Simulation summary

We ran DFT (r2SCAN) on an O atom (bonded to 2 In and 1 Zn; 2.56 Å from the defect) at interstitial H (charge -1; as a hydroxyl; nearest metals In at 2.5 Å, In at 2.5 Å, In at 2.8 Å, Zn at 2.8 Å and In at 3.0 Å) in amorphous InGaZnO4 (cooled at 270 K/ps) (remark: such values missed their lab check; a learned potential made the glass; metals trap two of the electrons, and in HSE06 such forms are almost never as stable as charge +1) and found that its quadrupole coupling C_Q of ¹⁷O is -4.65 MHz and its field-gradient asymmetry η is 0.69.